Simulation summary

PbTiCl3I3 (space group P3) by DFT (LDA) → formation enthalpy -1.4 eV per atom